DFT results

When a neutral N interstitial in Cr3GaC in Cmcm (30-atom cell) is calculated with optPBE-vdW, the density of states within about 0.4 eV of the Fermi energy is 0.987 states/eV per atom, the electron spin polarization in an energy window around E_F is 0.25 %, the total spin moment per cell is 0.389 μB and the maximum atom-resolved spin moment is 0.123 μB.

When CeKS₂ in R3̄m is calculated with HSE06 hybrid DFT (remark: doubtful), the calculated largest gap near E_F is 2.648 eV.